DFT results

orthorhombic Ca<sub>2</sub>IrLa in Pnma by r2SCAN meta-GGA -> mean atoms-in-molecules (AIM) charge on Ca 1.18 e, mean atoms-in-molecules (AIM) charge on La 0.42 e, mean atoms-in-molecules (AIM) charge on Ir -2.78 e
orthorhombic TiTe<sub>3</sub> (titanium tritelluride) in Cmcm by r2SCAN+rVV10 -> mean atoms-in-molecules (AIM) charge on Ti 1.46 e, mean atoms-in-molecules (AIM) charge on Te -0.49 e
NbBeSi in Pnma by r2SCAN meta-GGA -> mean atoms-in-molecules (AIM) charge on Nb 0.85 e, mean atoms-in-molecules (AIM) charge on Be 1.27 e, mean atoms-in-molecules (AIM) charge on Si -2.13 e
tetragonal BaOSrTe in P4/nmm by r2SCAN+rVV10 -> mean atoms-in-molecules (AIM) charge on Ba 1.39 e, mean atoms-in-molecules (AIM) charge on Sr 1.53 e, mean atoms-in-molecules (AIM) charge on O -1.50 e, mean atoms-in-molecules (AIM) charge on Te -1.42 e